{"formula": "rhombohedral W3Ti2 (0001) surface", "sg": "#166", "case": "13.7 Å slab", "xc": "EAM (force field)", "surface energy per unit area [J m-2]": 1.8}
{"formula": "monoclinic Hf4S (001) surface", "sg": "#13", "case": "5.7 Å slab", "xc": "LDA", "DOS near E_F (about ±0.2 eV) [states/eV per atom]": 1.242}
{"formula": "hexagonal perovskite Ta4Ba5O15", "case": "Ta-site Ir (Ir_Ta) (3-fold site), substituted fraction x = 1/4", "xc": "r2SCAN", "substitutional energy [eV]": 9.0}
{"formula": "MoSi2-type AlCr2", "case": "Cr-site Mo (Mo_Cr), 5.56% Mo-doped", "xc": "HSE06", "DOS near E_F (about ±0.4 eV) [states/eV per atom]": 0.470}